rhombohedral NaBiSSe (R3m) | PET-MAD-S 1.6 (machine-learned potential) | second-order elastic constant C44 24.90 GPa | ν_H 0.241 | longitudinal sound speed in the polycrystalline material 3.584 km s⁻¹ | polycrystalline shear wave velocity 2.092 km s⁻¹ | Debye temperature from elastic constants 234.7 K
trigonal Y3C2Br (P-3m1) | LDA | second-order elastic constant C44 48.22 GPa | ν_H 0.242 | longitudinal sound speed in the polycrystalline material 5.592 km s⁻¹ | polycrystalline shear wave velocity 3.261 km s⁻¹ | Debye temperature from elastic constants 408.4 K